At the rev-vdW-DF2 level, the reaction SiI2N(C(CH3)(NCH3))(CH3)* → SiIN(C(CH3)(NCH3))(CH3)* + I* on Si-terminated MnP-type RhSi(011) (axes b < a < c) (remark: this method missed its lab check; the saddle has no imaginary mode on a rigid slab) shows an activation energy (Ea) relative to the adsorbed reactant state of 0.00 eV.